ZrCpCl adsorbed on Si-terminated ZrSi2(021) (axes c < a < b) / rev-vdW-DF2 / shortest bond from adsorbate Zr to surface Si 2.62 Å / shortest bond from adsorbate Zr to surface Zr 3.38 Å / shortest bond from adsorbate Cl to surface Zr 2.71 Å / longest Zr-C bond length within the adsorbate 2.53 Å / C-C bond length within the adsorbate 1.42 Å / Zr-Cl bond length within the adsorbate 2.51 Å